Calculated properties

r2SCAN gives BaMoAgP3 (barium molybdenum silver phosphide) [P-1] a crystallographic density D_x of 5.72 g/cm³, a signed distance to the hull of all other phases (positive above) of 86 meV per atom, a cohesive energy (E_coh) of 4.10 eV atom⁻¹ and a DOS at the Fermi level of 0.42 per eV per atom.
r2SCAN gives Hf2Mn3Co intermetallic [P63/mmc] a bulk modulus of 126 GPa.
r²SCAN+rVV10 gives YPSe3 [P21/c] a volume of 25 Å³ per atom.
r²SCAN+rVV10 gives CdZn2BAs4 [I-42m] a formation energy from the elements of 0.0 eV atom⁻¹.
r²SCAN+rVV10 gives Cs7Sn7SbSe12(0001) surface [R3] a surface energy γ of 0.2 J/m^2.
r2SCAN predicts that NiTaN2 (nickel tantalum nitride) [C2/m] has a bulk modulus of 220 GPa.
r2SCAN predicts that La7B (lanthanum boride) [R-3m] has a formation energy from the elements of 0.0 eV atom⁻¹.
r²SCAN+rVV10 gives SnVO3F [P21/c] a calculated E_gap of 0.0 eV.
r2SCAN predicts that Co5Al4Si (cobalt aluminum silicide) [P4/mmm] has a magnetization μ_0M (r2SCAN) of 0.18 T.
r2SCAN gives Ge2Te [Cmcm] a volume of 29 Å³ per atom.
r²SCAN+rVV10 gives Sc2MnCo3 intermetallic [P63/mmc] a shear modulus of 43 GPa and a Young's modulus (Y) of 115 GPa.
r2SCAN gives Nb2PdSn2 intermetallic [Imma] a formation energy from the elements of -0.3 eV atom⁻¹.
PBEsol predicts that a (101) slab of TiVAs2 (titanium vanadium arsenide) [P21/m] has a WF of 4.6 eV.
r²SCAN+rVV10 gives the (001) surface of Sr2Sb [I4/mmm] a WF of 1.9 eV.
r2SCAN gives Ni9Ge (nickel germanide) [Amm2] a volume of 11 Å³ per atom.
r2SCAN predicts that SrZnAl2S5 (strontium zinc aluminum sulfide) [P21] has a crystallographic density D_x of 3.00 g/cm³, a signed distance to the hull of all other phases (positive above) of 94 meV per atom and a cohesive energy (E_coh) of 4.25 eV atom⁻¹.